- LaAtCl₂ [No. 11]: r2SCAN+rVV10 calculated min. direct gap 2.70 eV, calculated band gap with SOC 2.03 eV, calculated minimum direct band gap with spin-orbit coupling 2.03 eV